First-principles data

Calculations on the (110) facet of rock-salt ScS (Fm3̄m) (9.1 Å film) with DFT-r2SCAN yield a mean nearest-neighbour distance of 2.532 Å, a geometric slab thickness excluding atomic radii of 7.545 Å and a shortest interatomic distance of 2.451 Å.

With DFT-PBEsol, we obtain for cubic Mn (Fm3̄m) an electronic DOS in a window of about ±0.4 eV centered on the Fermi energy of 1.424 states/eV per atom.

With r²SCAN+rVV10, we obtain for the (001) surface of SrNiO2 (Cmcm) (5.6 Å film) a magnetic moment per atom of 0.33 μ_B/atom.

Calculations on a sheet of monoclinic ordered Sn₀.₅Ge₀.₅Se (P2₁/m) (2 layers) with vdW-DF-cx yield an IP of 4.87 eV.

Calculations on monoclinic Ti₃Zr₂HfN₆ (Cm) with DFT-r2SCAN yield an enthalpy of formation of -1.90 eV atom⁻¹.

With DFT-PBE, we obtain for neutral Al on the Ga site in triclinic ordered Ga₀.₂₅Al₀.₇₅P₀.₅As₀.₅ (P1) (32-atom cell, from the pure elements) (remark: doubtful: it includes the strain energy of another functional's geometry) a formation enthalpy of -0.37 eV.

Calculations on the (0001) surface of Zr2Ta3 (R-3m) (14.6 Å film) with RPBE yield an electronic DOS in a window of about ±0.2 eV centered on the Fermi energy of 1.516 states/eV per atom.

Calculations on the (11-20) surface of Au2AgSn (P-6m2) (8.3 Å film) with DFT (LDA) yield a specific surface energy of 0.69 J/m².